DFT results

According to HSE, a hydrogen interstitial in sapphire (alumina) (charge 0, spin 1/2, about S6 symmetry, nucleus: Al with 6 O at 1.89 to 1.97 Å and 1 H at 1.93 Å, 1.93 Å from the atom with the most spin, mean of 2 alike) (remark: this charge is never the stable one; the isotropic part lacks core polarization) has an isotropic ²⁷Al hyperfine coupling a of -27.1 MHz and an axial ²⁷Al hyperfine coupling b (A∥ = a + 2b) of 2.91 MHz.

At the PBEsol on HSE06 geometries level, Si on N's site in wurtzite AlN (P63mc) (charge +1, spin 1, about Cs symmetry, nucleus: Al with 4 N at 1.86 to 2.27 Å and 1 Si at 2.41 Å, 2.41 Å from the atom with the most spin) (remark: the isotropic part lacks core polarization) shows an isotropic ²⁷Al hyperfine coupling a of -0.63 MHz and an axial ²⁷Al hyperfine coupling b (A∥ = a + 2b) of 6.25 MHz.